Calculated properties

The etch step (*Si)3Si• + CHF3(g) → (*Si)3SiF + CHF2(g) (the dangling bond taking F from CHF3) on H/Si(111) at a coverage of one H on every top-layer Si atom (1.15 nm² cell) was studied in r2SCAN+rVV10, where its Si–F distance of the newly created bond at the product geometry equals 1.62 angstrom.
Within r2SCAN+rVV10, the etch step (*O)2SiF2 + HF(g) + H2O(g) → (*O)SiF3 + *OH + H2O(g) (HF breaking the Si-O back bond, with H2O as the proton's relay; once the site has reacted with 1 HF) on amorphous SiO2 with 4.1 OH per nm² (at a site where one Si atom starts bonded to F at 1.57, F at 1.58, O at 1.59, O at 1.61 Å, 1.45 nm² cell) (remark: one patch of a glass that a learned potential made; one site of one small amorphous model; the surface is metastable, as it has a lower form) is found to have an equilibrium length of the newly formed Si-F bond in the optimized product structure of 1.57 angstrom and an equilibrium length of the newly formed O-H bond in the optimized product structure of 0.97 angstrom.